{"compound": "Hg3Br2", "space_group": "Fdd2", "method": "r2SCAN+D4", "E_form [eV atom⁻¹]": -0.35}
{"compound": "ZrCo4Al", "space_group": "F-43m", "method": "r²SCAN", "ρ_calc [g cm⁻³]": 7.52, "energy relative to the most stable decomposition products [meV/atom]": 79, "cohesive energy per atom [eV atom⁻¹]": 4.96, "total DOS at the Fermi energy [per eV per atom]": 1.18}
{"compound": "AgMg2InS4", "space_group": "Cm", "method": "r2SCAN+rVV10", "average sound velocity v_m [km/s]": 2.41, "maximum sound velocity over all directions [km/s]": 4.89, "speed of the slowest acoustic mode in its slowest direction [km/s]": 2.00, "characteristic acoustic impedance of the polycrystalline material [MRayl]": 16.7, "Cahill–Watson–Pohl κ_L,min at room temperature [W/(m·K)]": 0.57}
{"compound": "CoMnV4O12", "space_group": "C2/m", "method": "r2SCAN+U", "atomic volume [Å³ per atom]": 11.2}
{"compound": "Hf3Zn3N", "space_group": "Fd-3m", "method": "r²SCAN", "ρ_calc [g cm⁻³]": 11.63, "energy relative to the most stable decomposition products [meV/atom]": -33, "cohesive energy per atom [eV atom⁻¹]": 4.84, "total DOS at the Fermi energy [per eV per atom]": 0.46}
{"compound": "Cu3SiS4", "space_group": "I-42m", "method": "r²SCAN", "E_form [eV atom⁻¹]": -0.54}
{"compound": "CaRuO4", "space_group": "P-1", "system": "double counting: following, bands: r2scan, kelvin: 600", "method": "r2SCAN+DMFT at 600 K, paramagnetic, with an assumed rate for phonons", "ρ_DMFT(600 K) [μΩ·cm]": 1426, "S (DMFT, 600 K) [μV/K]": -15.4}
{"compound": "MoSeS", "space_group": "P-3m1", "method": "r2SCAN+rVV10", "incompressibility [GPa]": 51}